Ge(111)–Cl (one Cl per surface Ge) after uptake of 2.4 O per nm², 1.25 nm² slab cell | r2SCAN+rVV10 (remark: a rebuilt layer, which a real surface needn't reach; from a provisional projection) | mean O-Ge ICOHP (added O bonded to 2 Ge, with at least one of those over 0.6 Å above it) -6.71 eV | mean O-Ge bond order ICOBI (added O bonded to 2 Ge, with at least one of those over 0.6 Å above it) 0.70